Calculated properties

formula & space group & method & result \\
\hline
C₁₉H₂₅NO₈ & P1 & r2SCAN+rVV10 & hole mass (at 2° from [1−10]) 21 m_e \\
Y₆GeAs₅ & C2/m & DFT (r2SCAN) & unscreened plasma energy of free electrons 2.81 eV; least unscreened plasma energy over polarisations 2.76 eV; lowest plasmon 16.12 eV; sunlight absorbed by an opaque piece 62 %; daylight through a 10 nm film 48 %; width of hyperbolic range 0.00 eV \\
Ti₃Fe₃N & Fd3̄m & DFT (r2SCAN) & site moments (Ti) -0.44 μB; site moments (N) 0.04 μB \\
Rb₂PbMgF₆ & Fm3̄m & DFT (r2SCAN) & electron effective mass 1.50 electron masses \\